Computed values

Calculations on a Ga atom (bonded to 4 O; 3.67 Å from the defect) at an O vacancy (charge +2; the missing O was bonded to 3 In and 1 Ga; nearest metals In at 2.0 Å, In at 2.0 Å, Ga at 2.2 Å, In at 2.6 Å and Ga at 3.7 Å) in amorphous In-Ga oxide (In:Ga = 3:1) with HSE06 on r2SCAN geometries (remark: such values missed their lab check; a learned potential made the glass; the sign means little, as η is near 1) yield a quadrupole coupling C_Q of ⁷¹Ga of -24.2 MHz.
Calculations on the reaction of adsorbed Si2H6 with adsorbed Cl to give adsorbed SiH3SiH2 and adsorbed HCl on Ir(111) pre-covered with 7.8 Cl atoms per nm² (lateral cell area: 1.03 nm²) with RPBE//rev-vdW-DF2 (remark: a bond is so stretched that an adsorbate may be little more than its pieces; the layer rearranges into a higher form than its reference, and a lower one may exist; the search may have missed a lower arrangement of the layer; no saddle was found on the path) yield an energy of the proposed path's top above the separately adsorbed products of 1.45 eV.
Calculations on one impact of a neutral 25 eV Ne atom on β-phase Si3N4(0001), clean and reconstructed (θ = 0° from the surface normal, impact parameter b = 1.78 Å (N, depth 0.8 Å) and 0.46 Å (Si, depth 1.9 Å), T_slab = 0 K, depth = 0 at the topmost host atom, negative above) with r2SCAN molecular dynamics (remark: one trajectory, not a mean) yield a distance from the projectile to its nearest atom (at 30.4 fs) of 2.08 Å, a distance from the projectile to its nearest atom (at 39.2 fs) of 2.06 Å, a distance from the projectile to its nearest atom (at 48 fs) of 1.92 Å, a distance from the projectile to its nearest atom (at 57.5 fs) of 2.22 Å, a distance from the projectile to its nearest atom (at 66.6 fs) of 2.55 Å and a distance from the projectile to its nearest atom (at 75.5 fs) of 2.99 Å.
With ωB97M-V//ωB97X-D3(BJ), we obtain for the gas-phase dissociation Fe(CO)4(N2) → Fe(CO)3(N2) + CO (remark: not checked against measurements; the double hybrid and the other functionals disagree) a bond dissociation energy at 0 K of 1.05 eV.
Calculations on the sulfur–vacancy complex (S_{O}–Va_{O}) in monoclinic Ga2O3 (3-fold Ga-coordinated O site (mean distance 1.91 Å) and 3-fold Ga-coordinated O site (mean distance 1.87 Å), total magnetic moment 1 μB for q = +1 and 0 μB for q = 0, metastable configuration for q = +1) with HISS (remark: one charge is never the lowest (negative U); such values missed their lab check) yield a vertical emission energy if radiative (electron capture at charge +1) of 1.28 eV and a vertical photoionization energy (electron release from charge 0) of 3.97 eV.
Calculations on an O atom (bonded to 3 Si at 1.74 to 1.81 Å; 4.7 Å from the defect's centre; 5.6 Å into the amorphous SiO2 from the interface at the C face (000-1) of 4H-SiC) at an O vacancy (charge +2; 2.5 Å into the amorphous SiO2 from the interface at the C face (000-1) of 4H-SiC) in a stack of SiO2 on polar 4H-SiC surfaces with PBEsol ΔSCF on HSE06 geometries (remark: atoms' shifts narrowly missed their lab check; one small model of the interface; atoms move off their sites; not converged with the cell's size) yield a core-level O 1s binding-energy shift (relative to the same atom without the defect) of 2.84 eV and an initial-state part of the O 1s shift (relative to the same atom without the defect) of 3.22 eV.
With B3LYP-D4/C-PCM, we obtain for the first intermediate in the aqueous cleavage of the In-O bond of In(OH)2(H2O)-OSi(OH)3 (a cluster model of a silicate of In) by HF2⁻ (3 further explicit waters, etchant at 1 mol/L, a path on which the metal first binds the new group; at this point: with the bond whole and a new group other than water on the metal) a In-O distance (bond to the leaving group) of 2.133 Å, a In-F distance (new bond) of 2.075 Å and an angle between the new bond and the bond to the leaving group of 170 degrees.
Calculations on a lanthanum-for-zirconium substitution (La_{Zr}) in monoclinic ZrO2 (M_tot = 3 μ_B at q = +2, M_tot = 2 μ_B at q = +1) with HISS (remark: the same atoms are lower as another defect) yield a mass-weighted displacement ΔQ between the charge states (+2/+1) of 2.89 amu^½ Å and a largest displacement of an atom between the charge states (+2/+1) of 0.17 Å.